Calculated properties

We ran HSE06 hybrid DFT on the gallium phosphide GaP and found that its calculated band gap is 2.32 eV. Experimentally, GaP (F-43m) has a band gap of 2.25 eV (zincblende, 300 K).

When NaRbHI (P4mm) (uniaxial strain ∥ [001]: +2%, transverse dimensions constant) is calculated with HSE06@PBE, the calculated smallest direct gap is 4.582 eV.

We ran WC on AgCu2Pt (F-43m) (at 6 GPa) and found that its volume is 13.6 Å³ per atom.

When In2Ga2AlN5 (C222) is calculated with PBE+D3 (remark: doubtful: it includes the strain energy of another functional's geometry), the formation energy is -0.57 eV per atom.

When a sheet of SbGaSe2Te (+0.5% biaxial strain in its plane) is calculated with DFT-LDA (remark: doubtful), the ionization potential is 4.63 eV.

When Co9Cu5 (P3m1) is calculated with PET-OMat-S (machine-learned potential), the bulk modulus is 169 GPa.

When the tin silicide SnSi5 (Imm2) (at a pressure of 1 GPa) is calculated with revTPSS, the calculated band gap is 0.25 eV.

We ran MACE-MPA-0+D3(BJ) (machine-learned potential) on WSeTe (P-6m2) (-0.75% equibiaxial strain in (0001)) and found that its volume is 22.1 Å³ per atom.